According to r2SCAN, Nb7Co6 μ phase has an average DOS within approximately ±0.4 eV of the Fermi level of 1.008 states/eV per atom.
According to LDA, CuIn2Bi [No. 160] (biaxial ε_∥ = +2.4%, (0001) plane) has an average DOS within approximately ±0.2 eV of the Fermi level of 0.427 states/eV per atom and a mean Fermi speed of 9.154 10⁵ m/s.
At the rVV10 level, C11H15CuCl2N2O2 [No. 1] (in the C11H15AuCl2N2O2 lattice) (remark: doubtful: the cell isn't fully relaxed) shows a direction-averaged hole mass m_h (harmonic mean) of 3.813 m0.
According to WC, Sc3CuPd [No. 10] has an average DOS within approximately ±0.2 eV of the Fermi level of 1.037 states/eV per atom.
According to PBEsol, Mn5C3 [I4/mcm] (remark: without LO-TO splitting) has a top zone-centre optical mode of 769 cm-1.
According to r2SCAN, AgSnTlS3 [No. 63] ((001) biaxial strain, ε_∥ = +1.6%, ε_⊥ = 0) has an average nearest-neighbor distance of 2.532 angstrom, a minimum first-shell distance around Sn of 2.617 angstrom and a longest Sn–X distance (X = first-shell neighbor) of 3.078 angstrom.
According to GFN1-xTB (tight binding), Ga2Al2NP3 [No. 156] has an elastic stiffness coefficient c44 of 28.57 GPa, a ν (Hill average) of 0.295, a hardness (Vickers, empirical estimate) of 5.244 GPa, a longitudinal sound speed in the polycrystalline material of 6.151 km/s, an aggregate shear-wave velocity V_S of 3.315 km/s and a θ_D^el of 407.8 K.
At the r²SCAN+SOC level, BaPt3Cu2 [No. 191] (uniaxial [0001] strain of -2.4%) shows a V/N of 18 Å^3/atom.
According to PBEsol, lanthanum monogermanide [No. 194] (NiAs-type before relaxation) (remark: doubtful) has a mean Fermi speed of 3.011 10⁵ m/s.
At the r2SCAN level, Hf2Si6C7Ge [No. 160] shows an average DOS within approximately ±0.4 eV of the Fermi level of 0.159 states/eV per atom.
At the PBEsol level, Ga4SnSb2Se [No. 121] shows a compression modulus of 49 GPa.
According to PBEsol, IrCu3 [No. 12] (biaxial ε_∥ = +1%, (001) plane) has a V/N of 12 Å^3/atom.
According to r2SCAN, Cd6BeS3Te4 [No. 160] has a computed smallest valence-to-conduction band gap at the same k-point of 0.528 eV.
At the PET-OMat-S (machine-learned potential) level, V5C4N [No. 166] shows an elastic stiffness coefficient c44 of 181.4 GPa, a ν (Hill average) of 0.230, a longitudinal sound speed in the polycrystalline material of 9.486 km/s, an aggregate shear-wave velocity V_S of 5.620 km/s and a θ_D^el of 892.1 K.
According to HSE06, Cs6TaNbPo8 [P-43m] has a strong-absorption edge at α = 10 × 10⁴ cm⁻¹ of 2.201 eV, a reflectivity at 589 nm of 23.47 %, an optical constant n at 589 nm of 2.848, an optical extinction coefficient at a wavelength of 589 nm of 0.280, an optical constant n at 193 nm of 1.498 and an optical extinction coefficient at a wavelength of 193 nm of 1.728.
At the PBEsol level, GaAl3P3As [No. 156] shows an elastic stiffness coefficient c33 of 170.2 GPa, an elastic stiffness coefficient c44 of 35.40 GPa, a ν (Hill average) of 0.273, a hardness (Vickers, empirical estimate) of 6.651 GPa, a longitudinal sound speed in the polycrystalline material of 6.687 km/s and an aggregate shear-wave velocity V_S of 3.738 km/s.